| compound | symmetry | theory | remark | result |
|---|---|---|---|---|
| (110) orthorhombic Dy3GaO6 surface | Cmc2_1 | band alignment in G0W0 (on r²SCAN's bands) | 4f levels left out | G0W0 ionization potential of the most stable surface 6.90 eV; one-shot GW electron affinity at the most stable facet 0.94 eV |
| rhombohedral Li2Co3NbO8 | R-3m | r²SCAN+rVV10 | - | V/N 9.5 Å^3/atom |